Relaxed structures from a DFT study of Pb on Al's site in In3AlAs4 (P-43m)

They can include metastable forms and reference structures, such as a clean host or a free molecule. Learned potentials proposed many of the starting structures, and made any amorphous part.

A periodic cell (Al5As24In18Pb, charge +1), relaxed in r2SCAN+rVV10:
48
Lattice="-5.9727 -5.9727 5.9727 -5.9727 5.9727 5.9727 -5.9727 0 -11.9455" pbc="T T T"
As -7.383 1.416 -7.41
In -8.906 -2.932 -6
Al -5.959 -0.003 -5.977
In -8.905 2.947 -5.934
As -13.358 -1.433 -4.559
As -4.556 1.446 -4.562
As -7.384 -1.405 -4.534
As -10.513 1.424 -4.544
As -10.388 -4.414 -4.419
In -14.876 0.047 -3.029
In -8.958 0.003 -2.986
In -3.039 -0.025 -3.034
In -5.97 2.981 -2.981
In -11.965 -2.93 -2.932
In -11.903 2.947 -2.942
As -10.505 -1.402 -1.408
As -4.558 -1.429 -1.439
As -13.366 1.418 -1.405
As -7.406 1.436 -1.442
As -10.503 4.542 -1.423
In -8.962 -2.984 -0.004
Al -11.934 0.003 0.027
Al -5.99 0.001 -0.027
In -8.961 2.969 -0.001
As -13.362 -1.43 1.44
As -7.421 -1.403 1.405
As -10.514 1.435 1.441
As -4.553 1.415 1.402
As -7.418 4.539 1.422
As -1.568 -1.561 1.563
In -5.954 -2.928 2.926
In -6.014 2.945 2.938
In -14.88 -0.024 3.033
In -8.964 0.002 2.986
In -3.039 0.046 3.026
In -11.95 2.985 2.978
As -7.53 -4.411 4.414
As -10.54 -1.405 4.534
As -7.407 1.424 4.542
As -4.561 -1.431 4.555
As -13.362 1.447 4.56
In -9.015 2.945 5.931
In -9.015 -2.933 5.998
Al -11.963 -0.002 5.978
Al -5.973 0.01 5.972
Pb -5.974 5.963 5.969
As -10.536 1.415 7.409
As -10.376 -1.56 10.378

A periodic cell (Al5As24In18Pb, charge -1), relaxed in r2SCAN+rVV10 with forces of up to 0.17 eV/Å left:
48
Lattice="-5.9727 -5.9727 5.9727 -5.9727 5.9727 5.9727 -5.9727 0 -11.9455" pbc="T T T"
As -7.407 1.377 -7.471
In -8.924 -2.899 -6.029
Al -5.891 0.077 -6.023
In -8.946 2.921 -6.031
Pb -11.629 -5.674 -5.655
As -7.321 -1.314 -4.63
As -10.528 1.422 -4.55
As -9.7 -3.735 -3.724
In -6.096 -2.962 -2.982
In -14.907 -0.08 -2.989
In -8.988 -0.061 -3.021
In -3.041 -0.039 -3.045
In -12.02 2.926 -2.981
In -5.991 2.967 -3.009
In -12.001 -2.912 -2.941
As -7.429 1.407 -1.47
As -10.54 4.5 -1.46
As -4.596 -1.434 -1.45
As -10.595 -1.316 -1.356
As -13.416 1.391 -1.396
In -8.951 -2.949 -0.109
Al -5.976 0.026 -0.024
In -8.976 2.954 -0.026
Al -11.963 0.075 0.1
As -10.474 -4.481 1.377
As -13.396 -1.463 1.405
As -7.424 -1.394 1.373
As -4.537 1.416 1.403
As -7.418 4.502 1.414
As -10.538 1.489 1.498
In -6.055 -2.992 2.922
In -14.874 -0.072 3.046
In -3.034 -0.08 2.96
In -8.986 -0.021 2.976
In -5.995 2.936 2.955
As -7.484 -4.545 4.433
As -4.62 -1.453 4.519
As -10.549 -1.44 4.537
As -7.428 1.405 4.53
As -4.508 4.434 4.468
As -13.299 1.362 4.632
In -8.978 -3.012 5.9
In -9.028 2.945 5.934
Al -5.981 0.007 5.965
Al -11.894 -0.028 6.052
As -7.409 -1.453 7.339
As -7.495 4.431 7.42
As -10.496 1.398 7.455

A periodic cell (Al5As24In18Pb, charge -3), relaxed in r2SCAN+rVV10 with forces of up to 0.15 eV/Å left:
48
Lattice="-5.9727 -5.9727 5.9727 -5.9727 5.9727 5.9727 -5.9727 0 -11.9455" pbc="T T T"
As -7.414 1.358 -7.534
As -10.516 -1.454 -7.353
As -10.505 4.511 -7.29
Al -6.025 -0.055 -6.115
In -8.866 2.931 -6.028
In -8.92 -2.97 -5.904
Al -11.904 0.032 -5.943
As -4.651 1.352 -4.707
As -13.322 4.514 -4.568
As -13.309 -1.4 -4.51
As -7.329 -1.429 -4.528
As -10.432 1.425 -4.524
As -10.403 -4.481 -4.416
In -3.074 -0.099 -3.098
In -8.909 -0.016 -2.967
In -11.976 2.919 -3.009
In -11.853 -2.931 -2.925
In -14.946 -0.113 -2.925
As -7.339 1.498 -1.515
As -4.5 -1.468 -1.384
As -13.386 1.407 -1.4
As -10.491 4.454 -1.446
As -10.448 -1.386 -1.332
Al -5.967 0.072 -0.075
Al -11.922 0.036 0.04
In -8.894 2.956 0.025
In -8.899 -2.954 0.156
As -13.29 -1.47 1.443
As -7.23 -1.366 1.42
As -4.548 1.399 1.415
As -10.448 1.405 1.485
As -7.334 4.505 1.463
In -3.03 -0.132 2.907
In -11.722 -2.942 3.01
In -14.879 -0.06 3.005
In -8.899 -0.1 3.035
In -11.899 2.959 3.029
In -5.851 2.952 3.046
In -5.948 -3.189 3.145
As -8.478 -3.658 3.477
As -7.373 1.422 4.553
As -13.409 1.463 4.583
As -10.468 -1.388 4.733
Pb -6.396 -5.184 5.617
Al -11.971 0.065 5.991
In -8.721 -3.23 6.061
In -8.921 2.918 6.059
As -10.499 1.377 7.456

A periodic cell (Al5As24In18Pb, charge -3, atomic moments summing to 0.9 μB), relaxed in r2SCAN+rVV10 with forces of up to 0.13 eV/Å left:
48
Lattice="-5.9727 -5.9727 5.9727 -5.9727 5.9727 5.9727 -5.9727 0 -11.9455" pbc="T T T"
As -7.394 1.374 -7.481
As -10.486 -1.443 -7.324
As -10.489 4.502 -7.308
Al -6.005 -0.055 -6.068
In -8.862 2.949 -5.988
In -8.977 -3.067 -5.869
Al -11.906 0.032 -5.945
As -7.368 -1.467 -4.551
As -4.582 1.285 -4.616
As -10.518 -4.651 -4.516
As -13.273 -1.421 -4.494
As -10.44 1.421 -4.51
As -13.32 4.497 -4.542
In -11.805 -3.019 -2.962
In -8.9 -0.032 -2.969
In -11.96 2.934 -2.974
In -14.919 -0.121 -2.921
In -2.88 -0.065 -2.909
As -7.336 1.497 -1.515
As -7.421 -4.486 -1.38
As -4.5 -1.472 -1.399
As -10.461 -1.416 -1.359
As -13.374 1.399 -1.39
As -10.479 4.466 -1.425
Al -5.923 0.085 -0.102
Al -11.924 0.01 0.037
In -8.908 2.942 0.025
In -8.934 -2.969 0.146
As -7.251 -1.32 1.359
As -4.489 1.394 1.416
As -7.346 4.495 1.449
As -13.295 -1.452 1.469
As -10.451 1.387 1.484
In -11.734 -2.956 2.985
In -8.884 -0.098 3.047
In -2.983 -0.129 2.951
In -14.893 -0.003 3.021
In -11.903 2.971 3.009
In -5.843 2.961 3.016
In -5.935 -3.014 3.071
As -8.442 -3.497 3.496
As -7.367 1.436 4.559
As -10.525 -1.341 4.712
Pb -6.629 -5.398 5.326
In -8.799 -3.059 6.037
Al -11.995 0.08 6.027
In -8.936 2.935 6.072
As -10.499 1.381 7.491

A periodic cell (Al5As24In18Pb, charge -2, atomic moments summing to 0.4 μB), relaxed in r2SCAN+rVV10 with forces of up to 0.16 eV/Å left:
48
Lattice="-5.9727 -5.9727 5.9727 -5.9727 5.9727 5.9727 -5.9727 0 -11.9455" pbc="T T T"
As -7.408 1.369 -7.498
As -10.502 -1.468 -7.341
As -10.494 4.496 -7.317
Al -6.011 -0.048 -6.087
Al -11.912 0.013 -5.953
In -8.874 2.937 -5.999
In -8.911 -3.006 -5.902
As -4.622 1.351 -4.67
As -13.292 -1.429 -4.502
As -7.34 -1.435 -4.535
As -10.446 1.409 -4.533
As -13.351 4.482 -4.536
As -10.402 -4.522 -4.425
In -3.048 -0.09 -3.071
In -8.907 -0.018 -2.973
In -11.942 2.925 -2.997
In -11.841 -2.974 -2.925
In -14.924 -0.115 -2.925
As -7.342 1.496 -1.512
As -4.496 -1.473 -1.391
As -10.462 -1.392 -1.357
As -13.37 1.405 -1.412
As -10.484 4.467 -1.434
Al -5.943 0.075 -0.096
Al -11.924 0.028 0.03
In -8.905 2.951 0.026
In -8.927 -2.955 0.122
As -13.296 -1.46 1.439
As -7.279 -1.327 1.372
As -4.517 1.391 1.418
As -10.46 1.404 1.476
As -7.343 4.499 1.465
In -3.009 -0.12 2.946
In -5.94 -3.014 3.014
In -11.753 -2.947 2.991
In -14.862 -0.061 3.025
In -8.914 -0.08 3.032
In -5.861 2.944 3.028
In -11.902 2.966 3.014
As -8.366 -3.672 3.575
As -7.373 1.415 4.553
As -13.398 1.474 4.586
As -10.514 -1.362 4.698
Pb -6.386 -5.349 5.643
Al -11.99 0.068 6.012
In -8.836 -3.071 6.05
In -8.935 2.907 6.054
As -10.501 1.371 7.477

A periodic cell (Al5As24In18Pb, atomic moments summing to 0.6 μB), relaxed in r2SCAN+rVV10:
48
Lattice="-5.9727 -5.9727 5.9727 -5.9727 5.9727 5.9727 -5.9727 0 -11.9455" pbc="T T T"
As -7.375 1.388 -7.434
In -8.902 -2.92 -5.98
Al -5.944 -0.001 -6.002
In -8.892 2.923 -5.963
As -13.348 -1.435 -4.566
As -4.568 1.46 -4.589
As -7.364 -1.383 -4.541
As -10.518 1.434 -4.547
As -10.346 -4.367 -4.371
In -5.983 -2.983 -2.99
In -14.872 0.008 -3.014
In -8.967 0.007 -2.997
In -3.051 0.006 -3.045
In -11.95 -2.924 -2.924
In -11.932 2.929 -2.923
As -7.407 1.439 -1.455
As -10.516 -1.374 -1.395
As -4.542 -1.439 -1.447
As -13.377 1.4 -1.377
As -10.493 4.533 -1.436
Al -5.979 0.002 -0.058
In -8.962 -2.956 -0.003
In -8.961 2.967 0
Al -11.945 0.004 0.057
As -13.377 -1.44 1.447
As -7.407 -1.375 1.392
As -4.542 1.394 1.373
As -7.427 4.533 1.434
As -10.514 1.438 1.455
In -5.97 -2.922 2.921
In -5.984 2.927 2.916
In -11.937 -2.983 2.991
In -14.869 0.006 3.041
In -8.954 0.006 2.995
In -3.045 0.007 3.012
As -7.576 -4.365 4.367
As -4.377 4.354 4.376
As -10.556 -1.381 4.541
As -7.4 1.435 4.542
As -4.571 -1.433 4.564
As -13.355 1.458 4.588
In -9.02 -2.922 5.978
Al -11.976 0.001 6.003
Al -5.974 0.009 5.972
In -9.027 2.922 5.96
Pb -5.973 5.972 5.967
As -10.544 1.39 7.435
As -7.569 4.354 7.565

A periodic cell (Al5As24In18Pb, charge -1), relaxed in r2SCAN+rVV10 with forces of up to 0.15 eV/Å left:
48
Lattice="-5.9727 -5.9727 5.9727 -5.9727 5.9727 5.9727 -5.9727 0 -11.9455" pbc="T T T"
As -7.363 1.355 -7.467
Pb -11.913 -5.915 -6.004
Al -5.932 -0.004 -6.03
In -8.87 2.886 -5.99
In -8.909 -2.919 -5.948
As -7.347 -1.367 -4.55
As -4.583 1.471 -4.621
As -10.52 1.436 -4.548
As -10.3 -4.314 -4.286
In -3.063 0.028 -3.069
In -5.994 -2.974 -2.98
In -14.877 -0.043 -2.988
In -8.972 0.002 -3.008
In -11.94 -2.901 -2.906
In -11.968 2.911 -2.919
As -4.52 -1.451 -1.455
As -7.406 1.441 -1.474
As -10.533 -1.332 -1.372
As -13.395 1.389 -1.355
As -10.489 4.509 -1.444
Al -5.967 0 -0.096
In -8.971 -2.924 -0.003
In -8.959 2.958 0.003
Al -11.96 0.021 0.092
As -4.531 1.365 1.344
As -7.399 -1.344 1.374
As -7.428 4.519 1.444
As -13.401 -1.439 1.452
As -10.515 1.444 1.478
In -5.997 -2.908 2.917
In -5.96 2.89 2.897
In -11.936 -2.968 2.981
In -8.949 0 3.009
In -3.032 -0.043 2.979
In -14.859 0.026 3.074
As -7.641 -4.312 4.311
As -4.362 4.28 4.361
As -7.401 1.435 4.548
As -10.581 -1.359 4.551
As -4.568 -1.438 4.563
As -13.346 1.473 4.627
In -9.032 -2.911 5.962
Al -11.983 0.011 6.035
Al -5.968 0.004 5.967
In -9.036 2.899 5.996
As -7.369 -1.434 7.37
As -10.548 1.37 7.475
As -7.546 4.335 7.538

A periodic cell (Al5As24In18Pb, charge -1), relaxed in r2SCAN+rVV10 with forces of up to 0.14 eV/Å left:
48
Lattice="-5.9727 -5.9727 5.9727 -5.9727 5.9727 5.9727 -5.9727 0 -11.9455" pbc="T T T"
As -7.358 1.36 -7.465
In -8.9 -2.908 -5.964
Al -5.928 0 -6.026
In -8.87 2.893 -5.994
As -13.344 -1.428 -4.569
As -7.343 -1.364 -4.55
As -10.518 1.44 -4.551
As -4.572 1.47 -4.619
As -10.303 -4.315 -4.32
In -3.055 0.032 -3.057
In -5.991 -2.978 -2.984
In -14.881 -0.033 -2.987
In -8.973 0.002 -3.011
In -11.933 -2.907 -2.917
In -11.958 2.906 -2.909
As -4.524 -1.448 -1.455
As -7.407 1.44 -1.474
As -10.529 -1.34 -1.378
As -13.389 1.382 -1.352
As -10.485 4.518 -1.446
Al -5.968 0.004 -0.093
In -8.962 -2.925 -0.004
In -8.96 2.961 0
Al -11.957 0.009 0.091
As -4.532 1.376 1.343
As -7.395 -1.344 1.376
As -7.433 4.521 1.444
As -13.394 -1.448 1.455
As -10.514 1.441 1.472
In -5.989 -2.908 2.919
In -5.959 2.902 2.9
In -11.928 -2.977 2.984
In -8.948 0.001 3.007
In -3.04 -0.027 2.985
In -14.865 0.03 3.053
As -7.621 -4.316 4.324
As -4.367 4.296 4.367
As -10.577 -1.362 4.549
As -7.402 1.44 4.545
As -4.575 -1.426 4.566
As -13.35 1.468 4.616
Pb -5.969 -5.948 5.967
In -9.023 -2.907 5.963
Al -11.99 0.004 6.027
Al -5.974 0.01 5.971
In -9.045 2.895 5.992
As -10.559 1.364 7.467
As -7.581 4.303 7.577

A periodic cell (Al11As48In36Pb, charge +1), relaxed in r2SCAN+rVV10:
96
Lattice="5.9727 11.9455 5.9727 5.9727 5.9727 -11.9455 -5.9727 11.9455 -5.9727" pbc="T T T"
In 0.031 14.885 -14.878
As 1.434 16.489 -13.362
In 2.935 9.014 -11.914
Al 0.004 11.949 -11.944
In -2.979 14.94 -11.943
In 2.995 14.928 -11.935
Al 0.003 17.92 -11.939
In 2.985 20.906 -11.937
As 4.543 10.529 -10.516
As 1.429 13.373 -10.519
As -1.425 16.494 -10.516
As 4.547 16.494 -10.519
As 1.428 19.348 -10.516
As 4.545 22.468 -10.518
In 0.004 8.968 -8.954
In -2.93 11.981 -9.012
In 2.983 11.956 -8.954
In 0.012 14.938 -8.968
In 5.96 14.925 -8.965
In 2.989 17.919 -8.964
In 5.965 20.905 -8.961
In 2.984 23.886 -8.958
In 2.935 6.007 -8.905
In 5.942 9.016 -8.904
As 4.542 7.407 -7.389
As 1.431 10.521 -7.399
As 7.41 10.543 -7.374
As -1.414 13.379 -7.405
As 4.543 13.373 -7.397
As 1.437 16.487 -7.409
As 7.39 16.486 -7.406
As 4.547 19.345 -7.405
As 1.426 22.463 -7.4
As 7.383 22.483 -7.417
As 4.529 25.304 -7.382
Al 0.003 5.976 -5.97
In 2.98 8.965 -5.962
Pb -5.971 11.944 -5.974
Al 0.008 11.948 -5.971
Al 5.956 11.947 -5.958
In 2.987 14.932 -5.974
In 8.904 14.879 -6.004
In -2.929 14.988 -6.006
Al 0.016 17.919 -5.991
Al 5.968 17.918 -5.975
In 2.991 20.908 -5.985
In -2.931 8.911 -5.942
As 1.449 19.332 -4.568
As 4.566 22.451 -4.565
As 1.427 7.4 -4.544
As -1.415 10.517 -4.541
As 4.538 10.514 -4.538
As 1.43 13.375 -4.545
As 7.378 13.36 -4.524
As -1.4 16.516 -4.538
As 4.547 16.491 -4.548
As 7.393 19.349 -4.544
As -4.416 13.511 -4.417
As 10.383 16.361 -4.412
In 0.032 3.042 -3.039
In -2.979 5.977 -2.981
In 2.994 5.984 -2.992
In 0.012 8.956 -2.98
In 5.972 8.96 -2.987
In 2.983 11.946 -2.986
In 0.009 14.934 -2.989
In 5.961 14.936 -2.983
In 2.989 17.913 -2.99
In -0.029 20.853 -3.042
In -2.936 11.918 -2.938
As 1.564 22.334 -1.563
As 1.432 4.556 -1.431
As -1.425 7.404 -1.427
As 4.55 7.401 -1.431
As 1.428 10.52 -1.427
As -1.412 13.391 -1.413
As 4.542 13.372 -1.427
As 1.429 16.495 -1.429
As 7.382 16.478 -1.408
As -1.429 19.339 -1.431
As 4.565 19.331 -1.445
Al 0.001 5.978 0
In 2.982 8.951 -0.013
Al 0 11.943 -0.002
Al 5.972 11.945 -0.006
In 2.985 14.931 -0.008
Al 0.002 17.915 0
As 1.427 7.403 1.427
As 4.541 10.514 1.416
As 1.412 13.386 1.412
As 7.403 13.376 1.42
As 4.53 16.51 1.408
As 1.431 19.343 1.431
In 2.937 11.915 2.936
In 2.981 5.972 2.98
As 4.417 13.508 4.416

A periodic cell (Al11As48In36Pb, atomic moments summing to 0.6 μB), relaxed in r2SCAN+rVV10:
96
Lattice="5.9727 11.9455 5.9727 5.9727 5.9727 -11.9455 -5.9727 11.9455 -5.9727" pbc="T T T"
In 0.001 14.873 -14.873
As 1.428 16.489 -13.376
In 2.932 9.013 -11.943
Al 0.008 11.945 -11.947
In -2.989 14.927 -11.938
In 2.988 14.93 -11.948
Al 0 17.915 -11.946
In 2.986 20.908 -11.943
As 4.542 10.517 -10.517
As 1.434 13.371 -10.523
As -1.429 16.488 -10.519
As 4.548 16.482 -10.522
As 1.428 19.345 -10.521
As 4.543 22.468 -10.517
In 0.009 8.954 -8.963
In -2.925 11.949 -9.018
In 2.985 11.946 -8.959
In 0.002 14.922 -8.971
In 5.97 14.924 -8.958
In 2.993 17.915 -8.97
In 5.97 20.904 -8.965
In 2.981 23.885 -8.955
In 2.926 5.975 -8.9
In 5.965 9.019 -8.897
As 4.542 7.399 -7.4
As 1.427 10.515 -7.401
As 7.404 10.56 -7.356
As -1.426 13.373 -7.403
As 4.54 13.37 -7.399
As 1.438 16.473 -7.424
As 7.401 16.483 -7.403
As 4.551 19.341 -7.409
As 1.425 22.456 -7.398
As 7.374 22.495 -7.423
As 4.525 25.287 -7.364
Al -0.002 5.972 -5.965
In -2.927 8.9 -5.971
In 2.975 8.948 -5.972
Al 0.001 11.942 -5.972
In 2.986 14.928 -5.974
In 8.892 14.864 -5.976
In -2.922 14.993 -5.98
Al 0.03 17.914 -6.006
Al 5.975 17.913 -5.976
In 3.002 20.909 -5.983
Al 5.94 11.941 -5.945
As 1.458 19.315 -4.591
As 4.59 22.447 -4.575
As 1.423 7.397 -4.539
As -1.43 10.516 -4.545
As 4.522 10.5 -4.536
As 7.353 13.342 -4.515
As 1.426 13.373 -4.543
As -1.382 16.534 -4.541
As 4.549 16.484 -4.548
As 7.406 19.341 -4.549
As -4.377 13.555 -4.377
As 10.334 16.308 -4.368
In -0.002 20.838 -3.053
In 0.005 3.04 -3.04
In -2.989 5.98 -2.99
In 2.988 5.974 -2.989
In -0.002 8.957 -2.986
In 5.971 8.956 -2.987
In 2.978 11.942 -2.98
In 0.003 14.936 -2.986
In 5.963 14.935 -2.972
In -2.984 17.919 -2.984
In 2.992 17.913 -2.992
In -2.938 11.943 -2.939
As 1.606 22.282 -1.611
As 1.431 4.544 -1.43
As -1.428 7.398 -1.428
As 4.547 7.397 -1.433
As 1.425 10.508 -1.425
As -1.402 13.385 -1.403
As 4.538 13.367 -1.421
As 1.43 16.495 -1.429
As 7.37 16.473 -1.384
As -1.426 19.35 -1.427
As 4.582 19.314 -1.448
Al 0 5.968 -0.001
In 2.988 8.951 -0.002
Al 0 11.937 -0.001
Al 5.972 11.939 0.002
In 2.982 14.93 -0.002
Al 0.001 17.918 0.001
Pb 0.005 23.876 0.005
As 1.428 7.395 1.428
As 4.543 10.511 1.428
As 1.401 13.379 1.4
As 7.398 13.368 1.433
As 4.524 16.521 1.401
As 1.426 19.353 1.426
In 2.938 11.938 2.937
As 4.383 13.537 4.383

A periodic cell (Al5As24In18Pb, charge +1), relaxed in HSE06:
48
Lattice="-5.9727 -5.9727 5.9727 -5.9727 5.9727 5.9727 -5.9727 0 -11.9455" pbc="T T T"
As -7.386 1.419 -7.416
In -8.909 -2.935 -5.998
Al -5.961 0.001 -5.977
In -8.908 2.943 -5.937
As -4.554 1.448 -4.559
As -7.386 -1.408 -4.536
As -10.513 1.428 -4.541
As -10.395 -4.425 -4.425
In -5.976 -2.987 -2.993
In -14.885 0.037 -3.024
In -8.956 0.003 -2.986
In -3.037 -0.029 -3.037
In -5.971 2.986 -2.983
In -11.964 -2.931 -2.938
In -11.908 2.946 -2.94
As -10.506 -1.404 -1.412
As -4.553 -1.429 -1.439
As -13.373 1.418 -1.408
As -7.406 1.439 -1.443
As -10.506 4.539 -1.423
In -8.961 -2.98 -0.002
Al -11.936 0.004 0.025
Al -5.987 0.004 -0.025
In -8.96 2.971 -0.002
As -13.368 -1.431 1.438
As -7.416 -1.405 1.41
As -10.514 1.44 1.441
As -4.546 1.417 1.406
As -7.414 4.537 1.423
In -5.955 -2.93 2.934
In -6.01 2.945 2.938
In -14.882 -0.029 3.035
In -8.965 0.002 2.984
In -3.033 0.036 3.021
As -7.524 -4.423 4.421
As -4.42 4.42 4.421
As -10.536 -1.406 4.535
As -7.407 1.428 4.539
As -4.558 -1.43 4.554
As -13.366 1.449 4.559
In -9.013 2.943 5.933
In -9.012 -2.936 5.994
Al -11.961 0.001 5.978
Al -5.974 0.011 5.972
Pb -5.973 5.97 5.97
As -7.39 -1.432 7.389
As -10.533 1.419 7.413
As -7.526 4.419 7.521

A periodic cell (Al5As24In18Pb, net moment 1 μB), relaxed in HSE06:
48
Lattice="-5.9727 -5.9727 5.9727 -5.9727 5.9727 5.9727 -5.9727 0 -11.9455" pbc="T T T"
As -7.375 1.388 -7.434
In -8.902 -2.92 -5.98
Al -5.944 -0.001 -6.002
In -8.892 2.923 -5.963
As -13.348 -1.435 -4.566
As -4.568 1.46 -4.589
As -7.364 -1.383 -4.541
As -10.518 1.434 -4.547
As -10.346 -4.367 -4.371
In -5.983 -2.983 -2.99
In -14.872 0.008 -3.014
In -8.967 0.007 -2.997
In -3.051 0.006 -3.045
In -11.95 -2.924 -2.924
In -11.932 2.929 -2.923
As -7.407 1.439 -1.455
As -10.516 -1.374 -1.395
As -4.542 -1.439 -1.447
As -13.377 1.4 -1.377
As -10.493 4.533 -1.436
Al -5.979 0.002 -0.058
In -8.962 -2.956 -0.003
In -8.961 2.967 0
Al -11.945 0.004 0.057
As -13.377 -1.44 1.447
As -7.407 -1.375 1.392
As -4.542 1.394 1.373
As -7.427 4.533 1.434
As -10.514 1.438 1.455
In -5.97 -2.922 2.921
In -5.984 2.927 2.916
In -11.937 -2.983 2.991
In -14.869 0.006 3.041
In -8.954 0.006 2.995
In -3.045 0.007 3.012
As -7.576 -4.365 4.367
As -4.377 4.354 4.376
As -10.556 -1.381 4.541
As -7.4 1.435 4.542
As -4.571 -1.433 4.564
As -13.355 1.458 4.588
In -9.02 -2.922 5.978
Al -11.976 0.001 6.003
Al -5.974 0.009 5.972
In -9.027 2.922 5.96
Pb -5.973 5.972 5.967
As -10.544 1.39 7.435
As -7.569 4.354 7.565

A periodic cell (Al5As24In18Pb, charge -1), relaxed in HSE06:
48
Lattice="-5.9727 -5.9727 5.9727 -5.9727 5.9727 5.9727 -5.9727 0 -11.9455" pbc="T T T"
As -7.411 1.381 -7.467
In -8.923 -2.904 -6.026
Al -5.9 0.069 -6.023
In -8.949 2.925 -6.028
Pb -11.632 -5.678 -5.661
As -7.331 -1.323 -4.628
As -10.525 1.423 -4.55
As -9.717 -3.747 -3.741
In -6.096 -2.961 -2.981
In -14.908 -0.076 -2.985
In -8.987 -0.064 -3.019
In -3.04 -0.022 -3.043
In -12.013 2.929 -2.982
In -5.984 2.969 -3.009
In -11.998 -2.915 -2.94
As -4.581 -1.44 -1.456
As -7.429 1.411 -1.474
As -10.536 4.5 -1.46
As -10.593 -1.325 -1.363
As -13.409 1.393 -1.398
In -8.95 -2.948 -0.108
Al -5.974 0.019 -0.034
In -8.977 2.954 -0.023
Al -11.959 0.068 0.097
As -10.478 -4.48 1.368
As -13.396 -1.464 1.41
As -7.421 -1.396 1.375
As -4.532 1.409 1.394
As -7.425 4.501 1.425
As -10.54 1.489 1.502
In -6.047 -2.988 2.928
In -5.985 2.932 2.949
In -14.877 -0.065 3.043
In -3.031 -0.076 2.961
In -8.982 -0.017 2.978
As -7.478 -4.54 4.436
As -10.546 -1.433 4.538
As -4.613 -1.449 4.522
As -7.43 1.418 4.532
As -4.512 4.435 4.467
As -13.311 1.366 4.623
In -8.976 -3.008 5.901
Al -11.91 -0.027 6.048
Al -5.984 0.007 5.964
In -9.031 2.942 5.951
As -7.411 -1.451 7.345
As -7.492 4.432 7.422
As -10.507 1.388 7.459

A periodic cell (Al5As24In18Pb, charge -3), relaxed in HSE06 with forces of up to 0.11 eV/Å left:
48
Lattice="-5.9727 -5.9727 5.9727 -5.9727 5.9727 5.9727 -5.9727 0 -11.9455" pbc="T T T"
As -7.408 1.354 -7.528
As -10.516 -1.456 -7.359
As -10.516 4.51 -7.3
Al -6.009 -0.049 -6.105
In -8.875 2.937 -6.045
In -8.919 -2.971 -5.91
Al -11.899 0.033 -5.942
As -4.639 1.363 -4.691
As -13.326 4.514 -4.579
As -13.313 -1.4 -4.52
As -7.332 -1.423 -4.53
As -10.431 1.439 -4.525
As -10.396 -4.468 -4.404
In -3.067 -0.095 -3.098
In -8.913 -0.013 -2.97
In -11.982 2.927 -3.012
In -11.864 -2.928 -2.927
In -14.945 -0.118 -2.922
As -7.34 1.5 -1.518
As -10.485 4.456 -1.454
As -4.502 -1.468 -1.391
As -13.385 1.405 -1.401
As -10.454 -1.386 -1.338
Al -5.977 0.059 -0.073
Al -11.927 0.031 0.045
In -8.898 2.954 0.022
In -8.903 -2.95 0.15
As -13.306 -1.475 1.442
As -7.242 -1.371 1.431
As -4.556 1.386 1.416
As -10.453 1.408 1.485
As -7.335 4.501 1.459
In -3.021 -0.128 2.906
In -11.73 -2.932 3.011
In -14.873 -0.052 3.01
In -8.905 -0.096 3.038
In -5.855 2.949 3.042
In -11.906 2.961 3.026
In -5.943 -3.187 3.131
As -8.461 -3.661 3.496
As -7.373 1.422 4.554
As -13.404 1.465 4.59
As -10.455 -1.402 4.733
Pb -6.379 -5.177 5.642
Al -11.962 0.053 5.985
In -8.718 -3.248 6.074
In -8.925 2.918 6.055
As -10.492 1.366 7.454

A periodic cell (Al5As24In18Pb, charge -2, net moment 1 μB), relaxed in HSE06 with forces of up to 0.10 eV/Å left:
48
Lattice="-5.9727 -5.9727 5.9727 -5.9727 5.9727 5.9727 -5.9727 0 -11.9455" pbc="T T T"
As -7.402 1.364 -7.495
As -10.504 -1.469 -7.346
As -10.501 4.5 -7.324
Al -5.996 -0.042 -6.079
Al -11.91 0.014 -5.951
In -8.881 2.941 -6.014
In -8.911 -3.004 -5.906
As -4.609 1.36 -4.657
As -13.297 -1.429 -4.507
As -7.341 -1.43 -4.537
As -10.445 1.421 -4.534
As -13.354 4.479 -4.536
As -10.4 -4.51 -4.419
In -3.042 -0.087 -3.071
In -8.911 -0.016 -2.977
In -11.947 2.927 -2.996
In -11.85 -2.971 -2.926
In -14.923 -0.115 -2.924
As -7.344 1.494 -1.512
As -4.496 -1.473 -1.397
As -10.466 -1.39 -1.361
As -13.371 1.402 -1.409
As -10.48 4.468 -1.442
Al -5.949 0.065 -0.091
Al -11.927 0.024 0.038
In -8.907 2.951 0.022
In -8.928 -2.953 0.113
As -13.311 -1.464 1.441
As -7.289 -1.334 1.379
As -4.521 1.385 1.419
As -10.461 1.407 1.478
As -7.346 4.495 1.462
In -3.005 -0.117 2.947
In -5.932 -3.008 2.999
In -11.764 -2.944 2.991
In -14.862 -0.051 3.026
In -8.915 -0.079 3.033
In -5.862 2.946 3.026
In -11.908 2.967 3.014
As -8.343 -3.678 3.591
As -7.372 1.417 4.553
As -13.392 1.471 4.591
As -10.505 -1.374 4.689
Pb -6.379 -5.36 5.674
Al -11.98 0.055 6.008
In -8.937 2.91 6.049
In -8.842 -3.074 6.054
As -10.495 1.365 7.472
